Simulation summary

Formula; Space group; Case; Functional; Remark; Result
zinc-blende beryllium polonide; -; -; DD-r2SCANH with spin-orbit coupling; -; DD-r²SCANH direct–fundamental gap difference Eg,dir − Eg 0.34 eV
CaInI3; Cmcm; -; G0W0 with spin-orbit coupling; -; calculated electronic band gap 4.40 eV
Cu2MgGeTe4; I-42m; -; r2SCAN; -; bulk modulus K 50 GPa
Tl2KBSe3; P21/m, No. 11; -; r2SCAN+rVV10; -; V/N 27.5 A^3/atom
CuYTe2; P3m1, No. 156; neutral missing copper atom, in the copper-rich limit; r2SCAN; -; E_f -0.13 eV
InBiO4(010) surface; Cmmm, No. 65; -; r2SCAN; -; ionisation energy 7.80 eV
schiavinatoite (NbBO4); -; (101) face; HSE06, as a correction to r2SCAN+rVV10; about 0.7 eV more on a face of like energy; "IP (HSE06) 8.12 eV; electron affinity χ calculated with HSE06 3.84 eV"
scandium disilicate; P-1, No. 2; -; HSE06; -; calculated smallest direct gap 5.78 eV